Simulation summary

With optB88-vdW, we obtain for TiSb2 (I4/mmm) an in-plane ρλ product of 11.62 10⁻¹⁶ Ω m² and a ρλ along the c-axis of 11.33 10⁻¹⁶ Ω m².

Calculations on Ir2PdAl3 (P4/mmm, tetragonal) with PBEsol yield an in-plane ρλ product of 20.16 10⁻¹⁶ Ω m², a ρλ along the c-axis of 13.29 10⁻¹⁶ Ω m², a VRH Poisson's ratio of 0.293, a speed of sound (longitudinal, polycrystalline) of 5.506 km s⁻¹, a transverse wave speed c_T in a polycrystalline solid of 2.980 km s⁻¹ and a Debye characteristic temperature from elastic data of 414.3 K.